DFT results

VMo2(010) (space group No. 11), 10.9 Å thick film by HSE -> calculated energy gap 0.00 eV
Bi2S2Se (space group No. 71) by EV93 -> calculated energy gap 1.12 eV
high-pressure UO3(100), 7.8 Å thick film by HSE -> calculated energy gap 3.70 eV [lab value: bulk UO3 (phase not stated): band gap 2.3 eV]
ordered In0.6Ga0.4P(010) (space group No. 44), 10.1 Å thick film by LDA -> calculated energy gap 1.01 eV